DFT results

HfZrIr2Co2In2 (No. 115); MACE-MPA-0 (machine-learned potential); shear modulus (Hill average): 47.83 GPa; Young's modulus (Hill average): 131.3 GPa; elastic constant C11: 270.9 GPa; elastic constant C12: 79.86 GPa; elastic constant C13: 162.2 GPa; elastic constant C33: 193.0 GPa
Ti3Ta2NbGe4 (Amm2); PET-MAD-S 1.6 (machine-learned potential); volume: 16.1 Å³/atom
Ru6Zn5Sn (No. 65); DFT-PBEsol; energy of formation: 0.12 eV/atom
Sc2GeO5 (No. 15), +1% uniaxial strain along [010]; DFT-PBEsol; static permittivity: 12.2
CaSc2FeSe6 (No. 148); DFT-HSE06; net moment: 0.47 μB/atom
CdZn4S2Se3 (No. 44); DFT-HSE06; volume: 22.9 Å³/atom
SnInO4 (No. 119), -1.2% biaxial strain in the (110) plane; DFT-PBEsol; theoretical band gap: 0.00 eV
Sn2PtS6 (No. 164); DFT-HSE06; theoretical band gap: 1.61 eV
Cs2Rb2AgAuP2 (No. 5); DFT-PBEsol; hole mass (harmonic mean over directions): 1.813 m_e
Cu2CdSnSe4 (Fmm2); DFT-r2SCAN; lattice constant a: 8.280 Å; lattice constant b: 8.285 Å; lattice constant c: 11.47 Å; density: 5.691 g/cm³; mean distance to the nearest neighbour: 2.472 Å; vs measured: Cu2CdSnSe4 (tetragonal, I-42m): density = 5.78 g/cm³ (calculated from lattice parameters, X-ray)
AlBNSb (No. 156); rVV10; density of states within about 0.4 eV of the Fermi level: 0.253 states/eV per atom
ordered PbS0.75Te0.25 (No. 12), -0.75% uniaxial strain along [100]; DFT-HSE06; theoretical band gap: 0.90 eV
AlB4N5 (No. 82), -1.5% uniaxial strain along [001]; GFN1-xTB (tight binding); theoretical band gap: 4.87 eV
CaBiSe2F (No. 129); DFT-r2SCAN; theoretical smallest direct gap: 0.899 eV
4Hb-tantalum disulphide (No. 194), +3% uniaxial strain along [1-100], other dimensions held; r2SCAN+D3(BJ); density of states within about 0.4 eV of the Fermi level: 0.527 states/eV per atom; energy relative to the unstrained cell: 10.13 meV/atom; uniaxial stress, positive in tension: 5.493 GPa
C6H8F4Hg2N2 (No. 2); r2SCAN+D4 (remark: doubtful); hole mass (harmonic mean over directions): 1.803 m_e
CuAuNiSn2 (P3m1); DFT-HSE06; elastic constant C33: 209.7 GPa; elastic constant C44: 35.78 GPa; Poisson's ratio (Hill average): 0.338; longitudinal speed of sound in a polycrystal: 3.938 km/s; transverse speed of sound in a polycrystal: 1.950 km/s; elastic Debye temperature: 250.4 K
Ba6W3O14 (P3); DFT-r2SCAN; energy of formation: -2.74 eV/atom
Ag2GeSTe2 (No. 36); DFT-HSE06; onset of strong absorption (10 per μm): 1.365 eV; reflectance at 589 nm: 30.41 %; refractive index at 589 nm: 3.074; extinction coefficient at 589 nm: 1.036; refractive index at 193 nm: 1.853; extinction coefficient at 193 nm: 1.851
C4I2F6Te (C2/c); r2SCAN+D4; energy of formation: -0.82 eV/atom
AgCd2GaS4 (No. 31), -3.6% uniaxial strain along [001], other dimensions held; DFT-r2SCAN; hole mass (harmonic mean over directions): 0.534 m_e; energy relative to the unstrained cell: 10.67 meV/atom; uniaxial stress, positive in tension: -3.811 GPa
RbGeO (No. 139); DFT (LDA); density of states within about 0.2 eV of the Fermi level: 0.186 states/eV per atom
C8H9NSe (P-1); r2SCAN+D3(BJ); energy of formation: -0.07 eV/atom
Ba3ScAlO6 (I4mm); vdW-DF2 (remark: doubtful: it includes the strain energy of another functional's geometry); energy relative to the Cmcm order: 40.92 meV/atom